Simulation summary

Task: estimate the DD-PBE0 on HSE06 geometries result for the Ni_Al defect in 2H-AlN (charge +1, spin 1, about C3v symmetry, nucleus: Al with 4 N at 1.88 to 1.90 Å, 3.14 Å from the atom with the most spin, mean of 6 alike) (remark: may be spin-contaminated; the isotropic part lacks core polarization).
Answer: ²⁷Al isotropic hyperfine coupling constant 2.22 MHz and b(²⁷Al) = (A_∥ − A_iso)/2 1.01 MHz

Q: What does PBEsol on HSE06 geometries give for the (Si_Al–Si_Al) defect complex in sapphire (Al2O3) (charge -1, spin 1/2, about C3 symmetry, nucleus: Al with 6 O at 1.89 to 1.97 Å, 2.85 Å from the atom with the most spin) (remark: this charge is never the stable one; the isotropic part lacks core polarization)?
A: The ²⁷Al isotropic hyperfine coupling constant is 9.41 MHz and the b(²⁷Al) = (A_∥ − A_iso)/2 is 4.08 MHz.